[DFT-PBEsol] W3MoSi8 (Cmmm): lowest ω_opt(Γ) (< 0 if imaginary) = 118.9 cm⁻¹